First-principles data

r2SCAN gives RuPSe (space group P21/c) a calculated density of 7.119 g/cm^3, a ⟨dNN⟩ of 2.392 Å, a lattice constant a of 5.935 Å, a b-axis lattice constant of 5.948 Å, a c of 6.015 Å and a lattice parameter β (conventional cell) of 112.0 degrees. When RuPSe (P21/c) is measured, the density is 7.14 g/cm³ (arsenopyrite type, 298 K, X-ray density).

r2SCAN gives Al3CuSc3Si2 (space group P-62m) a calculated density of 3.702 g/cm^3, a ⟨dNN⟩ of 2.605 Å, a lattice constant a of 6.633 Å, a c of 3.950 Å and an avg. NN distance at the Cu site (9 neighbors) of 2.598 Å.

r2SCAN predicts that Pd3Au (space group Pmm2) has a calculated density of 13.71 g/cm^3, a ⟨dNN⟩ of 2.762 Å, a lattice constant a of 2.762 Å, a b-axis lattice constant of 4.662 Å, a c of 4.856 Å and a closest interatomic contact involving gold of 2.762 Å.

r²SCAN+rVV10 predicts that ZrWSe2Te2 (space group P2/m) has a calculated density of 7.566 g/cm^3, a ⟨dNN⟩ of 2.661 Å, a lattice constant a of 6.260 Å, a b-axis lattice constant of 3.651 Å, a c of 6.621 Å and a lattice parameter β (conventional cell) of 93.39 degrees.

r2SCAN predicts that Pb2W6GeP3 (space group Cmm2) has a calculated density of 13.80 g/cm^3, a ⟨dNN⟩ of 2.574 Å, a lattice constant a of 4.565 Å, a b-axis lattice constant of 13.69 Å, a c of 6.479 Å and an average nearest-neighbor distance around Ge (CN = 14) of 3.096 Å.

HSE06 gives PbLi2GeSeS3 (space group Cm) a calculated density of 4.475 g/cm^3, a ⟨dNN⟩ of 2.371 Å, a lattice constant a of 8.029 Å, a b-axis lattice constant of 9.232 Å, a c of 6.134 Å and a lattice parameter β (conventional cell) of 130.1 degrees.

r2SCAN predicts that Tl3Pd2 (space group P-3m1) has a calculated density of 12.34 g/cm^3, a ⟨dNN⟩ of 2.826 Å, a lattice constant a of 4.761 Å, a c of 5.664 Å and an average distance from the Tl site to the atoms in its nearest-neighbour shell of 3.078 Å.

r2SCAN gives RhWTa2 (space group Fm-3m) a calculated density of 16.50 g/cm^3, a ⟨dNN⟩ of 2.768 Å, a lattice constant a of 6.392 Å and an avg. NN distance at the Rh site (8 neighbors) of 2.768 Å.

HSE06 gives Pb3MgS4 (space group P3m1) a calculated density of 5.114 g/cm^3, a ⟨dNN⟩ of 2.653 Å, a lattice constant a of 4.125 Å, a c of 17.06 Å and an avg. NN distance at the Pb site (4 neighbors) of 2.874 Å.

r2SCAN gives AlGaZnO4 (space group R3m) a calculated density of 5.220 g/cm^3, a ⟨dNN⟩ of 1.922 Å, a lattice constant a of 3.113 Å, a c of 25.70 Å and an avg. NN distance at the Al site (6 neighbors) of 2.015 Å.

r2SCAN gives AlIn5N3As3 (space group P3m1) a calculated density of 5.838 g/cm^3, a ⟨dNN⟩ of 2.296 Å, a lattice constant a of 3.848 Å, a c of 19.25 Å and an avg. NN distance at the N site (4 neighbors) of 2.261 Å.

r2SCAN predicts that ordered Ba0.75Sr0.25NiSi (space group I4mm) has a calculated density of 4.457 g/cm^3, a ⟨dNN⟩ of 2.623 Å, a lattice constant a of 5.714 Å, a c of 19.33 Å, an average nearest-neighbor distance around Ba (CN = 13) of 3.637 Å and an average nearest-neighbor distance around Sr (CN = 13) of 3.535 Å.

r2SCAN predicts that TlRbKI3 (space group C2/c) has a calculated density of 4.240 g/cm^3, a ⟨dNN⟩ of 3.542 Å, a lattice constant a of 8.803 Å, a b-axis lattice constant of 15.24 Å, a c of 8.780 Å and a lattice parameter β (conventional cell) of 109.3 degrees.

r2SCAN predicts that AgCdLa4Mg6 (space group Fmm2) has a calculated density of 4.641 g/cm^3, a ⟨dNN⟩ of 3.148 Å, a lattice constant a of 6.869 Å, a b-axis lattice constant of 10.53 Å, a c of 18.24 Å and an avg. NN distance at the Cd site (11 neighbors) of 3.335 Å.

r2SCAN predicts that AgLa2Y (space group P4mm) has a calculated density of 6.359 g/cm^3, a ⟨dNN⟩ of 3.304 Å, a lattice constant a of 3.711 Å and an avg. NN distance at the Ag site (12 neighbors) of 3.378 Å.

r2SCAN gives Cu8Ru (space group I4/mmm) a calculated density of 9.563 g/cm^3, a ⟨dNN⟩ of 2.520 Å, a lattice constant a of 7.644 Å, a c of 3.622 Å and an avg. NN distance at the Ru site (12 neighbors) of 2.572 Å.

r2SCAN predicts that Ga3MgCa (space group I-4m2) has a calculated density of 4.408 g/cm^3, a ⟨dNN⟩ of 2.702 Å, a lattice constant a of 4.255 Å, a c of 11.38 Å and an avg. NN distance at the Mg site (4 neighbors) of 2.672 Å.

r2SCAN predicts that Au5AgTi2 (space group Cmmm) has a calculated density of 14.54 g/cm^3, a ⟨dNN⟩ of 2.821 Å, a lattice constant a of 6.086 Å, a b-axis lattice constant of 7.336 Å, a c of 6.079 Å and an average nearest-neighbor distance around Au (CN = 12) of 2.899 Å.

r2SCAN gives ordered Sn0.25Si0.625Ge0.125 (space group Pm) a calculated density of 3.914 g/cm^3, a ⟨dNN⟩ of 2.430 Å, a lattice constant a of 7.044 Å, a b-axis lattice constant of 4.068 Å, a c of 7.071 Å and a lattice parameter β (conventional cell) of 109.4 degrees.

r2SCAN gives ordered Sr0.5Ca0.5ZnSi (space group P-3m1) a calculated density of 3.889 g/cm^3, a ⟨dNN⟩ of 2.715 Å, a lattice constant a of 4.237 Å, a c of 8.642 Å and an avg. NN distance at the Ca site (12 neighbors) of 3.185 Å.

HSE06 predicts that Zr2CN4 (space group P-3m1) has a calculated density of 4.770 g/cm^3, a ⟨dNN⟩ of 1.723 Å, a lattice constant a of 3.544 Å and an avg. NN distance at the Zr site (4 neighbors) of 2.115 Å.

r2SCAN predicts that In4AlN3Sb2 (space group Imm2) has a calculated density of 6.095 g/cm^3, a ⟨dNN⟩ of 2.351 Å, a lattice constant a of 3.334 Å, a b-axis lattice constant of 3.469 Å, a c of 36.35 Å and an avg. NN distance at the N site (4 neighbors) of 2.118 Å.

HSE06 predicts that ordered Ga0.25Al0.75P0.75Sb0.25 (space group Amm2) has a calculated density of 3.366 g/cm^3, a ⟨dNN⟩ of 2.408 Å, a lattice constant a of 3.992 Å, a b-axis lattice constant of 7.995 Å, a c of 11.29 Å and an average nearest-neighbor distance around P (CN = 4) of 2.409 Å.

r2SCAN predicts that Sc2Zr2FeRuCo2 (space group I4mm) has a calculated density of 7.174 g/cm^3, a ⟨dNN⟩ of 2.724 Å, a lattice constant a of 4.492 Å, a c of 12.55 Å, an average nearest-neighbor distance around Ru (CN = 14) of 2.926 Å and an average nearest-neighbor distance around Fe (CN = 14) of 2.922 Å.

r2SCAN predicts that Sn2Sb2Te2Se3 (space group Cm) has a calculated density of 5.839 g/cm^3, a ⟨dNN⟩ of 2.781 Å, a lattice constant a of 13.39 Å, a b-axis lattice constant of 6.041 Å, a c of 9.540 Å and a lattice parameter β (conventional cell) of 134.2 degrees.

r2SCAN gives IrGaGe (space group F-43m) a calculated density of 10.83 g/cm^3, a ⟨dNN⟩ of 2.554 Å, a lattice constant a of 5.899 Å and an avg. NN distance at the Ir site (8 neighbors) of 2.554 Å.

r2SCAN predicts that Al2RuTiSc2 (space group I4mm) has a calculated density of 4.710 g/cm^3, a ⟨dNN⟩ of 2.763 Å, a lattice constant a of 4.584 Å, a c of 19.65 Å, an average nearest-neighbor distance around Sc (CN = 14) of 3.011 Å and an average nearest-neighbor distance around Ti (CN = 14) of 2.993 Å.

r2SCAN gives PdCaGeSi2 (space group I4mm) a calculated density of 4.979 g/cm^3, a ⟨dNN⟩ of 2.572 Å, a lattice constant a of 4.257 Å, a c of 10.13 Å and an avg. NN distance at the Pd site (5 neighbors) of 2.419 Å.

PBEsol predicts that CuNa2RbO2 (space group I4mm) has a calculated density of 3.640 g/cm^3, a ⟨dNN⟩ of 2.146 Å, a lattice constant a of 4.459 Å and an avg. NN distance at the Rb site (13 neighbors) of 3.231 Å.

r2SCAN predicts that BaSrNi2O6 (space group Fm-3m) has a calculated density of 6.337 g/cm^3, a ⟨dNN⟩ of 2.089 Å, a lattice constant a of 7.716 Å, an average nearest-neighbor distance around Sr (CN = 12) of 2.728 Å and an average nearest-neighbor distance around Ba (CN = 12) of 2.728 Å.

r2SCAN gives Al2CuPt (space group Fm-3m) a calculated density of 9.489 g/cm^3, a ⟨dNN⟩ of 2.609 Å, a lattice constant a of 6.026 Å and an avg. NN distance at the Cu site (8 neighbors) of 2.609 Å.

PBEsol gives Sr2GeSe3 (space group P-3m1) a calculated density of 4.934 g/cm^3, a ⟨dNN⟩ of 2.977 Å, a lattice constant a of 4.253 Å, a c of 10.41 Å and an avg. NN distance at the Ge site (6 neighbors) of 2.887 Å.